Computed values

clean C54 TiSi2(001) versus amorphous HfO2 with 6.7 OH groups per nm², initial uptake of tetrakis(dimethylamido)hafnium after the inhibitor butanal (100 Pa; a full layer wherever it stays), precursor gas at 10 Pa
functional: transition-state theory on r²SCAN+rVV10 (no better than guessing on published processes)
remark: this method missed its lab check on sticking probabilities; first steps on ideal surfaces, not a film's selectivity; one patch of a glass that a learned potential made; the slab has a lower form; this approach missed its lab check on selectivity; uptake on HfO2 is rough; uptake on TiSi2(001) is rough
log10 of the uptake rate on TiSi2(001) over that on HfO2 (150 °C): -12.7
log10 of the uptake rate on TiSi2(001) over that on HfO2 (250 °C): -12.4